α-MnS (space group Fm-3m) / r²SCAN / B/G ratio: 1.76 / longitudinal wave velocity: 5.94 km/s / transverse wave speed cT: 3.37 km/s / average sound speed v_avg: 3.75 km/s / Debye temp.: 432 K / minimum lattice contribution to the thermal conductivity: 1.1 W m⁻¹ K⁻¹ [experiment: Debye temperature = 420 K (NaCl structure, from elastic constants, from measured elastic constants)]
Ca2MnAs2 (space group Cmc21) / r²SCAN / B/G ratio: 1.66 / longitudinal wave velocity: 4.87 km/s / transverse wave speed cT: 2.81 km/s / average sound speed v_avg: 3.12 km/s / Debye temp.: 320 K / minimum lattice contribution to the thermal conductivity: 0.69 W m⁻¹ K⁻¹
Ge4SiS6 (space group No. 9) / r2SCAN+rVV10 / B/G ratio: 2.43 / longitudinal wave velocity: 2.98 km/s / transverse wave speed cT: 1.54 km/s / average sound speed v_avg: 1.72 km/s / Debye temp.: 179 K / minimum lattice contribution to the thermal conductivity: 0.41 W m⁻¹ K⁻¹
HfTaFeCo (space group F-43m) / r²SCAN (remark: metallic, and in good metals electrons carry most of the heat) / B/G ratio: 2.32 / longitudinal wave velocity: 4.67 km/s / transverse wave speed cT: 2.44 km/s / average sound speed v_avg: 2.73 km/s / Debye temp.: 330 K / minimum lattice contribution to the thermal conductivity: 0.87 W m⁻¹ K⁻¹
MnInGaF6 (space group P312) / r2SCAN+U / B/G ratio: 3.38 / longitudinal wave velocity: 3.67 km/s / transverse wave speed cT: 1.69 km/s / average sound speed v_avg: 1.90 km/s / Debye temp.: 222 K / minimum lattice contribution to the thermal conductivity: 0.60 W m⁻¹ K⁻¹
Fe9Ti7O24 (space group No. 1) / r2SCAN+U / B/G ratio: 2.67 / longitudinal wave velocity: 7.59 km/s / transverse wave speed cT: 3.80 km/s / average sound speed v_avg: 4.26 km/s / Debye temp.: 578 K / minimum lattice contribution to the thermal conductivity: 1.8 W m⁻¹ K⁻¹
TaBe12 (space group I4/mmm) / r²SCAN (remark: metallic, and in good metals electrons carry most of the heat) / B/G ratio: 0.92 / longitudinal wave velocity: 8.94 km/s / transverse wave speed cT: 5.95 km/s / average sound speed v_avg: 6.51 km/s / Debye temp.: 946 K / minimum lattice contribution to the thermal conductivity: 2.8 W m⁻¹ K⁻¹
SrVSiO5 (space group No. 15) / r2SCAN+U / B/G ratio: 2.20 / longitudinal wave velocity: 7.33 km/s / transverse wave speed cT: 3.90 km/s / average sound speed v_avg: 4.36 km/s / Debye temp.: 568 K / minimum lattice contribution to the thermal conductivity: 1.6 W m⁻¹ K⁻¹
YCo2Si (space group No. 63) / r²SCAN (remark: metallic, and in good metals electrons carry most of the heat) / B/G ratio: 1.85 / longitudinal wave velocity: 6.02 km/s / transverse wave speed cT: 3.37 km/s / average sound speed v_avg: 3.75 km/s / Debye temp.: 449 K / minimum lattice contribution to the thermal conductivity: 1.1 W m⁻¹ K⁻¹
Mo5Re24 (space group I-43m) / r²SCAN (remark: metallic, and in good metals electrons carry most of the heat) / B/G ratio: 3.77 / longitudinal wave velocity: 5.10 km/s / transverse wave speed cT: 2.26 km/s / average sound speed v_avg: 2.55 km/s / Debye temp.: 307 K / minimum lattice contribution to the thermal conductivity: 0.87 W m⁻¹ K⁻¹
Ca3Cu2O4Br2 (space group No. 139) / r2SCAN+rVV10 / B/G ratio: 1.43 / longitudinal wave velocity: 4.96 km/s / transverse wave speed cT: 2.98 km/s / average sound speed v_avg: 3.30 km/s / Debye temp.: 393 K / minimum lattice contribution to the thermal conductivity: 0.97 W m⁻¹ K⁻¹
W3CrB3 (space group No. 63) / r²SCAN (remark: metallic, and in good metals electrons carry most of the heat) / B/G ratio: 1.76 / longitudinal wave velocity: 6.53 km/s / transverse wave speed cT: 3.72 km/s / average sound speed v_avg: 4.13 km/s / Debye temp.: 562 K / minimum lattice contribution to the thermal conductivity: 1.6 W m⁻¹ K⁻¹
ScB9N (space group R-3m) / r²SCAN (remark: metallic, and in good metals electrons carry most of the heat) / B/G ratio: 1.37 / longitudinal wave velocity: 12.4 km/s / transverse wave speed cT: 7.54 km/s / average sound speed v_avg: 8.33 km/s / Debye temp.: 1246 K / minimum lattice contribution to the thermal conductivity: 3.9 W m⁻¹ K⁻¹
Ba2Au4InGe3 (space group P-4m2) / r²SCAN (remark: metallic, and in good metals electrons carry most of the heat) / B/G ratio: 2.58 / longitudinal wave velocity: 3.32 km/s / transverse wave speed cT: 1.68 km/s / average sound speed v_avg: 1.88 km/s / Debye temp.: 196 K / minimum lattice contribution to the thermal conductivity: 0.45 W m⁻¹ K⁻¹
Ti6PtSb (space group No. 200) / r²SCAN (remark: metallic, and in good metals electrons carry most of the heat) / B/G ratio: 1.95 / longitudinal wave velocity: 5.65 km/s / transverse wave speed cT: 3.12 km/s / average sound speed v_avg: 3.47 km/s / Debye temp.: 405 K / minimum lattice contribution to the thermal conductivity: 1.0 W m⁻¹ K⁻¹
Sr2Si5N8 (space group No. 31) / r²SCAN / B/G ratio: 1.73 / longitudinal wave velocity: 8.75 km/s / transverse wave speed cT: 5.00 km/s / average sound speed v_avg: 5.55 km/s / Debye temp.: 719 K / minimum lattice contribution to the thermal conductivity: 2.0 W m⁻¹ K⁻¹